Calculated properties

Calculations on the reaction Ru(OH)* + H* → Ru* + H2O* on Al/Ru-terminated RuAl(110) with rev-vdW-DF2 (remark: the saddle is only one stage's, and another may be higher; DFT didn't follow the whole path) yield a Ru-O distance in the transition state (breaking bond) of 2.06 Å, a O-H distance in the transition state (forming bond) of 1.34 Å, a magnitude of the transition state's imaginary frequency (rigid slab) of 1346 cm-1, a net Bader charge on the adsorbate in the transition state of -0.52 e and a zero-point correction to the forward barrier of -0.04 eV.